{"formula": "bare Ru(0001)", "case": "inhibitor layer of CF3C2H4SH (bound by CF3C2H4SH → C3H4SF3* + ½ H2), 1.57 nm² cell, 0.6 molecules per nm²", "xc": "r2SCAN+rVV10", "average length of the S–Ru bonds anchoring the molecules to the surface [angstrom]": 2.29, "mean charge of a molecule's largest adsorbed fragment from Bader analysis [e]": -0.29, "inhibitor-induced change in the dipole moment of the cell, relative to the uninhibited surface, positive if its positive end points away from the surface [e Å]": 0.05}